K2MnCl4Br2 [#139]
functional: MACE-MPA-0 (machine-learned potential)
remark: without LO-TO splitting
highest zone-center phonon frequency: 324 cm⁻¹

Cd3Y4Fe2 [#10], opposite spins on successive (010) layers
functional: vdW-DF-cx
remark: doubtful: it includes the strain energy of another functional's geometry
energy relative to the ferromagnetic start: 50.81 meV per Fe atom

Y3InTe6 [#160], keeping the Bi3InTe6 lattice
functional: r²SCAN+D3(BJ)
mean distance to the nearest neighbour: 3.000 Å
mean distance from the Y site to its 6 nearest neighbours: 3.091 Å

MgLa3O [#221]
functional: HSE06
remark: doubtful: it includes the strain energy of another functional's geometry
formation energy: -1.27 eV per atom

zircon (ZrSiO4), (110) in-plane biaxial strain of +2%
functional: HSE06
computed smallest direct gap: 6.698 eV
energy relative to the unstrained cell: 8.648 meV/atom
mean in-plane stress, positive in tension: 6.493 GPa

ordered Mg1.5Zn0.5Au [#65]
functional: TPSS
computed band gap: 0.00 eV

fluorite-type PtSn2 [Fm-3m], +0.75% biaxial strain in the (111) plane
functional: HISS+SOC
computed band gap: 0.00 eV

Zn2CrO4 [C2/c]
functional: HSE06
computed band gap: 3.16 eV

Sc4Co2NiZn [#166]
functional: LDA
remark: doubtful: it includes the strain energy of another functional's geometry
formation energy: -0.40 eV per atom

cubic scandium mononitride, under biaxial strain of +1% in the (001) plane, other dimensions fixed
functional: r²SCAN
computed band gap: 0.34 eV
measured: unstrained ScN (Fm-3m): band gap 0.9 eV

A15 triniobium aluminide
functional: HISS
volume: 17.2 Å³ per atom

Rb2CaCl2I2 [I4/mmm]
functional: HSE06
computed smallest direct gap: 5.234 eV

Hf2Sn [#139]
functional: MN15-L
mean Fermi velocity: 3.476 10⁵ m/s

Sr2SeI2 [#164], keeping the Sr2TeI2 lattice
functional: HSE06+BSE
reflectance at 589 nm: 14.56 %
refractive index at 589 nm: 2.234

Ge2SeTe, sheet, +3% uniaxial strain along a shortest lattice vector, other dimensions held
functional: evGW0@r²SCAN
computed band gap: 1.22 eV

AsH4Br [#129]
functional: r²SCAN+D3(BJ)
mean electron effective mass: 0.61 electron masses

Ag2ZnGeS2Se2 [#42]
functional: HSE06
density: 5.107 g/cm³
mean distance to the nearest neighbour: 2.372 Å
lattice constant a: 7.678 Å
lattice constant b: 7.920 Å
lattice constant c: 12.32 Å
mean distance from the Zn site to its 4 nearest neighbours: 2.443 Å

Mg2LuSbO6 [#12]
functional: mBJ
remark: doubtful
hole mass (harmonic mean over directions): 1.924 m_e

LaVMnP2 [#119], keeping the SrVMnP2 lattice
functional: HSE06
remark: doubtful
density of states within about 0.2 eV of the Fermi level: 0.266 states/eV per atom
spin polarisation near the Fermi level: 11.42 %
largest spin moment on one atom: 3.702 μB

HfAgSiAs [#129]
functional: HSE06
density of states within about 0.2 eV of the Fermi level: 0.150 states/eV per atom

MoAl2 [#181]
functional: r²SCAN
volume: 15.2 Å³ per atom

AlGa4NP4 [R3m]
functional: PET-OMAD-S (machine-learned potential)
lowest optical phonon at the zone centre (negative if imaginary): 56.09 cm⁻¹

Mn2Rh3Ge [P-3m1], at 6 GPa
functional: PBEsol
volume: 13.1 Å³ per atom

PdPtCu2O4 [#10], -3% [001] uniaxial strain
functional: PBEsol
remark: doubtful
energy relative to the unstrained cell: 9.494 meV/atom